compound & system & method & remark & classical barrier for electron capture at charge state 0 (configuration-coordinate diagram) [eV] \\
\hline
GaAs (gallium arsenide) & Sn atom occupying an As lattice site (Sn_As), net spin 1 μB at charge 0 and 0 μB at charge -1 & HSE06 hybrid DFT & such barriers missed their lab check, and real ones can be far lower & 0.78 \\